According to DFT-PBEsol, As1 P1 Zn1 [R3m] has a formation energy of 0.14 eV/atom. According to DFT-r2SCAN, W2IrPt [P2/m] (4 + 4 superlattice) has a formation energy of -0.28 eV/atom. According to SOGGA, Ir3 Ru3 V2 [R-3m] (2/2 SL) has a formation energy of -0.30 eV/atom. According to BLYP, MoNi3Cu2Pd2 [Pmm2] (1 + 1 superlattice) (remark: doubtful: it includes the strain energy of another functional's geometry) has a formation energy of 0.14 eV/atom. At the r2SCAN+D3(BJ) level, Au1 Ca1 Cu1 Sn2 [P2/m] (1/1 SL) shows a formation energy of -0.42 eV/atom. At the DFT-r2SCAN level, Zr8NiPtAlGa [P422] (1 + 1 superlattice) shows a formation energy of -0.50 eV/atom. According to DFT-PBEsol, rhombohedral BiAlO3 [R3c] has a formation energy of -2.21 eV/atom. According to DFT (LDA), Al1 Co1 Ni1 Ru1 [P4/nmm] (1/1 SL) (remark: doubtful: it includes the strain energy of another functional's geometry) has a formation energy of -0.19 eV/atom.